crystal & space group & system & method & average volume per atom [A^3/atom] \\
\hline
Au2SnSb2 & R-3m & +3% biaxial strain in the (0001) plane & DFT (LDA) & 23.2 \\
Sc3 Si4 Zn4 & Immm, No. 71 & - & PET-OMat-S (machine-learned potential) & 16.6 \\
In6 Ir1 O12 & R$\bar{3}$, No. 148 & +0.5% uniaxial strain along [0001] & DFT-PBEsol & 12.3 \\
Li8 Sn1 & I4/mmm, No. 139 & - & PET-OMAD-S (machine-learned potential) & 18.8 \\
Ba2 Ir1 O6 Pt1 & Fm$\bar{3}$m, No. 225 & - & DFT-PBEsol & 13.3 \\
C1 Si3 Sn4 & Amm2, No. 38 & +0.5% biaxial strain in the (001) plane & DFT-r2SCAN & 24.4 \\
As1 Hf2 Mg2 Sb1 & Cmcm, No. 63 & - & DFT-PBEsol & 21.1 \\
ordered V$_3$W$_{0.5}$Mo$_{0.5}$ & P4/mmm, No. 123 & - & DFT-PBEsol & 13.6 \\
Nb2SeS & Pmm2 & Pmm2 order with 50% unlike pairs & SevenNet-l3i5 (machine-learned potential) & 17.4 \\
C1 N3 Nb1 Zr3 & Amm2, No. 38 & - & DFT-HSE06 & 11.8 \\
Be2 F5 K1 & C2, No. 5 & -1% uniaxial strain along [001] & DFT-PBEsol & 13.3 \\
Al1 O4 V1 Zn1 & Imma, No. 74 & spins ferromagnetic & DFT-PBEsol & 10.0 \\